Calculated properties

formula; space group; functional; theoretical least direct gap [eV]
Zr3SiO8; P-43m; r²SCAN; 4.44